| Formula | Space group | Method | Result |
|---|---|---|---|
| TiMn$_{2}$Co$_{6}$As$_{6}$ | R$\bar{3}$, no. 148 | SevenNet-l3i5 (machine-learned potential) | G$_{VRH}$ 19.72 GPa; polycrystalline Young's modulus (Hill) 54.62 GPa; ω$_{max}$(Γ) of the simulation cell 284.4 cm^-1; alloy formation enthalpy from the P$\bar{3}$m1 parent compounds TiCo$_{2}$As$_{2}$ and MnCo$_{2}$As$_{2}$ -0.648 meV/atom; Poisson's ratio (Hill) 0.385; longitudinal acoustic velocity (polycrystalline average) 3.804 km s⁻¹ |
| Y5HfN6 | C2/m | PBEsol | formation energy from the elements -1.89 eV atom⁻¹ |